Simulation summary

Within r2SCAN, orthorhombic ZnSiN2 (Pna21) (remark: without LO-TO splitting) is found to have a top optical phonon of 946 cm⁻¹.

P-type carriers in tetragonal Au1 Na3 O2 (No. 136) was studied in HSE06 + spin-orbit coupling (remark: The holes are so heavy that they may hop rather than move in bands, which the calculation assumes), where its Seebeck coefficient at 600 K (doping 1e+18 per cm³) equals 766 μV/K, its Seebeck coefficient at 600 K (doping 1e+19 per cm³) equals 567 μV/K, its Seebeck coefficient at 600 K (doping 1e+20 per cm³) equals 369 μV/K and its Seebeck coefficient at 600 K (doping 1e+21 per cm³) equals 175 μV/K.

high-temperature monoclinic bismuth orthophosphate was studied in r2SCAN, where its vibrational free energy (50 K) equals 82 meV/atom, its vibrational free energy (100 K) equals 80 meV/atom, its vibrational free energy (200 K) equals 68 meV/atom, its vibrational free energy (298 K) equals 51 meV/atom, its vibrational free energy (600 K) equals -37 meV/atom and its vibrational free energy (1000 K) equals -206 meV/atom.

P-type carriers in orthorhombic As2 Rb2 Si1 (No. 72) was studied in r²SCAN + spin-orbit coupling, where its Seebeck coefficient at 300 K (doping 1e+18 per cm³) equals 511 μV/K, its Seebeck coefficient at 300 K (doping 1e+19 per cm³) equals 315 μV/K, its Seebeck coefficient at 300 K (doping 1e+20 per cm³) equals 143 μV/K and its Seebeck coefficient at 300 K (doping 1e+21 per cm³) equals 51 μV/K.

Within r2SCAN, LuCuO3 (Pnma) (at 600 K) is found to have a frequency below which heat is carried in 100 nm grains (50%) of 79 cm-1 and a frequency below which heat is carried in 100 nm grains (90%) of 395 cm-1.

Within r2SCAN, hexagonal H1 Se1 Y1 (No. 187) (temperature: 600 K) is found to have a lattice thermal conductivity within one 100 nm grain (a) of 8.2 W/(m K), a lattice thermal conductivity within one 100 nm grain (b) of 8.2 W/(m K) and a lattice thermal conductivity within one 100 nm grain (c) of 10 W/(m K).

Within r²SCAN+U, orthorhombic Mn1 O8 Sr4 Ta1 (No. 65) is found to have a volume of 14.2 Å³ per atom.

Conduction electrons in monoclinic Na2 O6 Sn1 Te1 (No. 14) was studied in r²SCAN + spin-orbit coupling, where its Seebeck coefficient at 600 K (doping 1e+18 per cm³) equals -492 μV/K, its Seebeck coefficient at 600 K (doping 1e+19 per cm³) equals -296 μV/K and its Seebeck coefficient at 600 K (doping 1e+20 per cm³) equals -123 μV/K.

Within r²SCAN+rVV10, orthorhombic La1 Sc1 Se3 (No. 62) is found to have a rms displacement at 298 K (Se, a) of 0.092 Å, a rms displacement at 298 K (Se, b) of 0.086 Å and a rms displacement at 298 K (Se, c) of 0.089 Å.

Within r2SCAN, monoclinic Bi1 O3 Y3 (No. 12) is found to have a static permittivity of 26.1.

SiO2 (C2221) was studied in r2SCAN, where its elastic constant (C11) equals 65.4 GPa, its elastic constant (C12) equals -7.2 GPa, its elastic constant (C13) equals -28.2 GPa, its elastic constant (C22) equals 79.3 GPa, its elastic constant (C23) equals 27.1 GPa and its elastic constant (C33) equals 68.8 GPa.

orthorhombic barium monogermanide (BaGe) (No. 63) was studied in HSE06 + spin-orbit coupling, where its undoped Seebeck coefficient with scattering by density of states (300 K) equals 33 μV/K, its undoped Seebeck coefficient with scattering by density of states (600 K) equals 45 μV/K and its undoped Seebeck coefficient with scattering by density of states (900 K) equals 43 μV/K.